According to r²SCAN+rVV10//PBE0-D3(BJ), the gas-phase reaction Cu(dmap)2 → Cu(CH3N(CH3)CH2CHO)(dmap) + CH3 (dmap: 1-dimethylamino-2-propoxide) (remark: not checked against measurements; a species has a lower, rearranged form) has a reaction enthalpy at 298 K of 288.9 kJ mol⁻¹. According to DFT (r2SCAN), slip by 1/3[11-20] on the (0001) plane in titanium disilicide (TiSi2) (P6222) (interplanar spacing 2.19 Å at the slip plane) (remark: not checked against measurements) has an unstable stacking energy, atoms relaxed laterally as well as along the fault normal of 1327 mJ/m² and a fractional slip displacement at the energy maximum, with lateral as well as normal relaxation of 0.28. At the harmonic transition-state theory on RPBE//rev-vdW-DF2 level, the reaction P2* → 2 P* on Ru/Si-terminated CsCl-type RuSi(110) shows a log₁₀ of the forward rate constant k_f (s⁻¹) at 200 °C of 7.2, a log₁₀ of the forward rate constant k_f (s⁻¹) at 300 °C of 8.1, a log₁₀ of the forward rate constant k_f (s⁻¹) at 400 °C of 8.8 and a log₁₀(k_−1/s⁻¹), reverse step, per site with θ = 1 for each reacting adsorbate, T = 300 °C of 9.9. According to DFT (r2SCAN), hafnium mononitride (HfN) (Fm-3m) has a lattice constant a of 4.522 angstrom. Experimentally, it has a = 4.52 Å (fcc). According to a collision-limit estimate on ωB97M(2)//PBE0-D3(BJ), the gas-phase reaction Mg(NHtBu)2 → Mg(NHtBu) + NHtBu (remark: not checked against measurements) has a common logarithm of an upper bound on the high-pressure-limit rate constant in s⁻¹ at 200 °C of -15.6, a common logarithm of an upper bound on the high-pressure-limit rate constant in s⁻¹ at 300 °C of -9.4 and a common logarithm of an upper bound on the high-pressure-limit rate constant in s⁻¹ at 400 °C of -5.0. According to r²SCAN+rVV10, a full inhibitor layer of ethanol (bound by EtOH → C2H5O* + H*, opening a bond of the surface) on amorphous SiO2 with a methylated surface, used as a model of SiOCH, having 2.8 Si-CH3 and 1.4 OH per square nanometer (lateral cell area 1.45 nm², 3.4 molecules per square nanometre) (remark: this method missed its lab check on layers' densities and losses; one patch of a glass that a learned potential made; sensitive to the site; the slab may have a lower form; this layer may not form) has an average ΔE of reaction per molecule of -0.83 eV and a reaction energy of putting back the most weakly held molecule of -0.72 eV. At the r²SCAN on r²SCAN+rVV10 geometries level, a surface Co atom (bonded to H and 9 Co, and to Si of the adsorbate; 0.1 Å above the adsorbate-free surface's top heavy atom; one of 6 alike) beside reacted trisilylamine (split into H8NSi3 (on Co) and H (on Co)) on clean Co(0001) (coverage = 1.19/nm2) (remark: other products may be lower) shows a ground-state q_Bader(Co) of -0.11 e, a net Bader charge of the core-ionized cobalt atom, core-hole charge included of -0.16 e, a m_spin at the Co site (ground state) of 1.44 Bohr magnetons, a spin magnetic moment localised on the cobalt site with the core-level vacancy present of 0.33 Bohr magnetons and a spread of initial-state Co 2p3/2 binding-energy shifts over like sites (maximum minus minimum) of 0.06 eV. At the HSE06 on r²SCAN+rVV10 geometries level, perovskite CaTiO3 with 1 Ti for Ca and 1 Ca vacancy in 8 formula units (lowest arrangement found, stress-free, space group Pmm2) (remark: not checked against measurements) shows a calculated E_gap of 3.84 eV.